Simulation summary

We ran r²SCAN on AgSnO(AsO₄) (No. 15) (remark: without LO-TO splitting) and found that its highest-frequency Γ mode without LO–TO splitting is 876 cm⁻¹.

When Sr3W2O9 (C2/c) is calculated with r²SCAN (remark: without LO-TO splitting), the highest-frequency Γ mode without LO–TO splitting is 895 cm⁻¹.

We ran r2SCAN+rVV10 on BaLaAuTe₂Se (No. 63) (remark: has imaginary modes; without LO-TO splitting) and found that its highest-frequency Γ mode without LO–TO splitting is 161 cm⁻¹.

We ran r²SCAN on BaCuF₆ (No. 166) (remark: has imaginary modes; without LO-TO splitting) and found that its highest-frequency Γ mode without LO–TO splitting is 559 cm⁻¹.